[r²SCAN+rVV10] C substituting for Se in free-standing monolayer 2H-MoSe2 (remark: not checked against measurements): formation energy when neutral (from graphite and solid Se) = 3.30 eV
[rev-vdW-DF2] Re_Mo in free-standing monolayer MoSi2N4 (remark: depends on the cell's size; not checked against measurements): E^f[D^0] with hcp Re and bcc Mo as reservoirs = 2.16 eV
[r²SCAN+rVV10] Cu_In in free-standing monolayer InSe (remark: not checked against measurements): formation energy when neutral (from fcc Cu and solid In) = 1.89 eV
[r²SCAN+rVV10] (N_S)_2 complex on adjacent sites across the thickness of a free-standing 2H-MoS2 single layer (remark: not checked against measurements): neutral formation energy from N2 gas and α-S = 3.44 eV
[r²SCAN+rVV10] adatom of Se on free-standing monolayer WSe2 (2H) under 2% biaxial compression (remark: not checked against measurements): formation energy in the neutral charge state (μ_Se from bulk Se) = 1.45 eV, defect formation energy in the neutral charge state, W-rich limit = 2.25 eV, defect formation energy in the neutral charge state, Se-rich limit = 1.45 eV
[r²SCAN+rVV10] Cl on P's site in free-standing monolayer phosphorene (remark: depends on the cell's size; not checked against measurements): formation energy when neutral (from Cl2 gas and black P) = 0.34 eV, formation energy when neutral (with P from the monolayer itself and the rest from the elements) = 0.44 eV
[rev-vdW-DF2] C_Sn in free-standing monolayer 1T-SnS2 (remark: not checked against measurements): formation energy when neutral (from graphite and α-Sn) = 4.18 eV
[HSE06] Mn_Zr in free-standing monolayer 1T-ZrSe2 (remark: a hybrid suits the metal reservoir poorly; a lower bound, as the guest's own compounds aren't counted; not checked against measurements): E_f(q = 0), Zr-rich, μ_Mn = μ(α-Mn) = 3.33 eV, E_f(q = 0), Se-rich, μ_Mn = μ(α-Mn) = -1.38 eV
[r²SCAN+rVV10] (O2)_S defect in isolated 1L 1T-PtS2 (remark: not checked against measurements): neutral formation energy from O2 gas and α-S = -0.91 eV
[HSE06] O on Cl's site in free-standing monolayer BiOCl (remark: not checked against measurements): formation energy when neutral (from O2 gas and Cl2 gas) = 2.18 eV
[rev-vdW-DF2] Te_Se in free-standing monolayer 1T-SnSe2 (remark: a lower bound, as the guest's own compounds aren't counted; not checked against measurements): E_form (neutral, Sn-rich, solid Te reservoir) = 0.08 eV, E_form (neutral, Se-rich, solid Te reservoir) = 0.48 eV
[HSE06] Y_ad on free-standing ML h-BN (remark: not checked against measurements): E_f (q = 0) vs. hcp Y = 3.82 eV
[HSE06] carbon adatom on a free-standing trigonal-prismatic (2H) WS2 monolayer (remark: the same atoms are lower as another defect; not checked against measurements): formation energy when neutral (from graphite) = 6.17 eV
[r²SCAN+rVV10] same-side Se divacancy in free-standing single-layer 1T-HfSe2 (remark: depends on the cell's size; not checked against measurements): formation energy in the neutral charge state (μ_Se from bulk Se) = 7.10 eV, defect formation energy in the neutral charge state, Hf-rich limit = 2.70 eV, defect formation energy in the neutral charge state, Se-rich limit = 7.10 eV
[HSE06] Br_Se in free-standing monolayer GaSe (remark: not checked against measurements): neutral defect formation energy (solid bromine and solid selenium references) = 1.47 eV
[r²SCAN+rVV10] nickel adatom on free-standing single-layer 1T-PtSe2 (remark: not checked against measurements): E_f(q = 0), μ_Ni = μ(fcc Ni) = 2.14 eV